With DFT-PBEsol, we obtain for the (11-20) surface of MgZnO2 [P3m1] (4.9 Å film) a VBM depth below vacuum of 5.62 eV.
Calculations on InAl2GaAs3Sb [Cm] with DFT-r2SCAN yield an E_form of -0.43 eV per atom.
With DFT-r2SCAN, we obtain for CdSnSiGeO7 [P1] (remark: doubtful) an orientationally averaged effective hole mass (harmonic average) of 2.247 m0.
With DFT-PBE, we obtain for a (11-20)-oriented surface of In4AlAs2Sb3 [R3m] (9.0 Å film) a VBM depth below vacuum of 4.75 eV.